According to DFT (r2SCAN), Ta2O5 (C2/m) (at 600 K) has a cubic anharmonic force as a percentage of the harmonic force at classical thermal displacements of 19, a four-phonon percentage of the total scattering rate of heat-carrying phonons of 18 and a percentage of lattice thermal conductivity from wave-like tunnelling of 13.
At the r2SCAN+rVV10 and r2SCAN level, BaGaSb (P3m1) (remark: signs depend on the cell's orientation) shows a piezo constant e15 of -0.33 C/m2, a piezo constant e22 of -0.68 C/m2, a piezo constant e31 of -0.44 C/m2 and a piezo constant e33 of -0.17 C/m2.
According to DFT (r2SCAN), BaLaGaO4 (P212121) (at 300 K) has a grain-interior phonon thermal conductivity parallel to a at 100 nm grain size of 1.6 W/(m·K), a single-grain lattice thermal conductivity κl (b axis, 100 nm grain) of 1.6 W/(m·K) and a c-axis lattice thermal conductivity of a single 100 nm grain of 1.6 W/(m·K).
At the DFT (r2SCAN) level, Ca2Sb2O2Se3 (C2/m) shows a static dielectric constant ε0 of 169.0.
According to DFT (r2SCAN), CaAgRhF6 (P42nm) (remark: has imaginary modes) has a wavenumber of the most imaginary phonon mode of -26 cm⁻¹, a maximum phonon frequency of 561 cm⁻¹ and a highest zone-centre LO frequency of 561 cm⁻¹.
At the DFT (r2SCAN) level, bismuth niobate (Cmc21) (remark: has imaginary modes) shows a high-frequency relative permittivity of 5.90, a refractive index of 2.43, a Δn of 0.153, a below-gap reflectance of 0.174, an electronic polarizability volume of 12.4 Å³ per formula unit and a highest polar LO phonon frequency of 939 cm⁻¹.
At the DFT (r2SCAN) level, Ca2CuO2F2 (I4/mmm) (at 600 K) shows a phonon frequency at 50% of cumulative κ_lat (grain size 100 nm) of 141 cm⁻¹ and a phonon frequency at 90% of cumulative κ_lat (grain size 100 nm) of 318 cm⁻¹.
According to DFT (r2SCAN), kesterite-type Ag2ZnGeS4 has a stiffness coefficient c11 of 86.1 GPa, a stiffness coefficient c12 of 59.0 GPa, a stiffness coefficient c13 of 57.7 GPa, a stiffness coefficient c33 of 76.0 GPa, a stiffness coefficient c44 of 21.5 GPa and a stiffness coefficient c66 of 30.2 GPa.
At the PBEsol+U level, LaMoO4 (C2/c) shows a static dielectric constant ε0 of 23.7.
At the DFT (r2SCAN) level, sodium stannate (C2/c) shows a strongest infrared line wavenumber of 363 cm⁻¹, an IIR of the strongest band of 563 km/mol, a summed IR intensity ΣI_IR of 2731 km/mol and a highest polar LO phonon frequency of 605 cm⁻¹.
According to DFT (r2SCAN), Ti6CN2 (P42/mnm) has a ρa(300 K) of 37 uOhm cm and a c-axis resistivity at 300 K of 20 uOhm cm.
At the PBEsol+SOC level, Ti3Mn2Pt (P4/mmm) shows a superconducting Tc (mu* = 0.10) of 0.00 K and a superconducting Tc (mu* = 0.16) of 0.00 K.